First-principles data

rev-vdW-DF2 gives the band of the Si-O stretch of O bonded to Hf and Si (mixed with the bend of OH bonded to Hf and Si; one mode per cell) at the reacting site after the step O-H* + HfCl4 → O-HfCl3* + HCl on α-quartz SiO2(10-10) with 7.6 vicinal silanols per nm² (1.3 nm² cell) (remark: not checked against measurements; the product may have lower forms) an IR intensity per cell with the field normal to the surface of 140 km/mol.
r²SCAN gives a nearest-neighbor O_F–O_F pair in cubic calcium fluoride (charge 0, D2h symmetry, atom: the other of the defect's two O, with 1 O and 4 Ca as neighbours) a largest principal self-force constant with all other atoms frozen of 19.7 eV/Å², an on-site force constant along the intermediate principal axis (all other atoms fixed) of 11.3 eV/Å² and an on-site force constant along the softest direction (all other atoms fixed) of 3.03 eV/Å².
GGA-PBEsol predicts that the band of the antisymmetric C-H stretch of CH3 bonded to Mo and Si (2 modes per cell) at the reacting site before the step F* + SiMe3* → SiMe3F (earlier: SiMe3F dissociates at its bond to F) on clean Mo(110) surface (in-plane cell area of 1.1 nm²) (remark: not checked against measurements) has an IR intensity per cell with the field normal to the surface of 0.0 km/mol.
LAK on r2SCAN geometries gives a hydroxyl's H at interstitial H (charge +1) in amorphous gallium-zinc oxide (2:1 Ga:Zn) (remark: such values missed their lab check, which had only other elements; a learned potential made the glass; some sites include a lasting rearrangement of the glass) an absolute ²H quadrupole coupling constant C_Q, averaged over the 8 sites where the attached O is coordinated by 1 Ga and 2 Zn of 0.247 MHz.
ωB97M-V/SMD//B3LYP-D4 predicts that the splitting of the Zn(OH)(H2O)2-OZn(OH)(H2O)2 cluster at its Zn-O linkage by H2PO4⁻ in aqueous medium (model for IGZO, ITO and other In, Ga, Zn or Sn oxides) (1 M etchant, 3 extra explicit solvent waters, competing path to the lowest found, bond from metal to incoming group forms first) (remark: this method missed its lab check; the metal has fewer neighbors than in many solids, so may react far more easily than its film; the metal may hold too few waters; ωB97M-V's barriers on metals are below measured ones; forms with a further bridge, which can be much lower, were left out) has a largest free energy barrier at 25 °C measured from the reactants or any preceding minimum of 21.8 kJ/mol.
r²SCAN gives a Ga atom (bonded to 4 O at 1.80 to 1.91 Å) in amorphous indium-gallium oxide (3:1 In:Ga) (pristine, quenched model 8) (remark: such values missed their lab check; a learned potential made the glass) a C_Q(⁷¹Ga) of -24.7 MHz and an EFG tensor asymmetry of 0.32.
r2SCAN-D4/SMD//B3LYP-D4 gives the aqueous cleavage of the Si-N bond of Si(OH)3-NHSiH3 (a cluster model of silicon nitride) by F⁻ (2 further explicit waters, etchant at 1 mol/L, associative path) (remark: this method missed its lab check) a ΔG(separated reactants → reactant complex) at 25 °C of -9.4 kJ/mol, a Gibbs free energy of the first transition state (Si-F bond formation) relative to the separated reactants at 25 °C of 11.4 kJ/mol, a relative Gibbs energy of intermediate 1 (adduct, 25 °C, separated reactants = 0) of 7.2 kJ/mol, a ΔG‡(TS2, H transfer) measured from the separated reactants at 25 °C of 36.0 kJ/mol, a free energy of intermediate 2 (an adduct) with respect to the isolated reactants at 25 °C of 40.0 kJ/mol and a free energy of adduct intermediate IM3 with respect to the isolated reactants at 25 °C of 27.3 kJ/mol.
ωB97M-V/SMD//B3LYP-D4 gives aqueous-phase scission of the silicon–oxygen bond in Si(OSiH3)F2-OSiH3 (a molecular model for SiO2) by the F⁻ ion (1 M etchant, no further explicit water, associative path) (remark: this method missed its lab check; rough, as its top isn't a saddle; with so few waters the barrier may be far off) a gas-phase electronic contribution to ΔG‡ at 25 °C of 183.9 kJ/mol, an implicit solvation contribution to the free energy barrier at 25 °C of -51.1 kJ/mol, a zero-point vibrational energy (ZPVE) contribution to the Gibbs energy of activation at 25 °C of -5.2 kJ/mol, a thermal correction to ΔH‡ at 25 °C (ZPE not included) of 3.8 kJ/mol and a −TΔ‡S (25 °C) of -9.9 kJ/mol.
RPBE on r2SCAN geometries gives hafnium diffusing by the vacancy mechanism in tetragonal tungsten disilicide (WSi2) (space group I4/mmm) (substitutional on the W site, paired with V_W) (remark: not checked against measurements; may not be converged with the cell's size) a solute–vacancy binding energy (positive = attractive) of 0.07 eV.
r2SCAN on r2SCAN+rVV10 geometries predicts that intact adsorbed HfCl4 on amorphous Si3N4 surface bearing 4.3 F nm⁻² and 4.3 NH nm⁻² (adsorbed at a surface density of 0.86 × 10¹⁴ per cm²) (remark: one small patch, and a learned potential made the glass; the surface is metastable, as it has a lower form) has an adsorbate-induced vacuum level shift relative to the adsorbate-free surface of 1.23 eV.
HSE06 ΔSCF on r2SCAN+rVV10 geometries gives a surface Ti atom (bonded to 5 O, and to Cl of the adsorbate; 0.9 Å below the adsorbate-free surface's top heavy atom) beside reacted MoO2Cl2 (split into ClMoO2 (on O and Ti) and Cl (on Ti)) on clean (110) face of TiO2 in the rutile structure (adsorbed at a surface density of 0.87 × 10¹⁴ per cm²) (remark: its lab check passed, but had no case like this; other products may be lower; less sure, as electrons probably drifted into a level that the hole pulls down; less sure for a transition metal in a compound) a Ti 2p3/2 binding energy shift relative to the substrate peak of 0.13 eV.
transition-state theory on HSE06//r2SCAN+rVV10 with r2SCAN+rVV10's prefactor predicts that one Pd adatom on Si(111):H (one H on each surface Si) (remark: the same calculation in r2SCAN+rVV10 missed its lab check on barriers; the adatom is metastable, as it's lower once it enters or rearranges the surface; it lies within the top layers, so is no ordinary adatom; the saddle lies beneath the surface) has a k_hop per path along the easiest direction (T = 25 °C) of 3.3e+08 s⁻¹, a k_hop per path along the easiest direction (T = 100 °C) of 2e+09 s⁻¹, a k_hop per path along the easiest direction (T = 250 °C) of 1.5e+10 s⁻¹ and a k_hop per path along the easiest direction (T = 400 °C) of 4.7e+10 s⁻¹.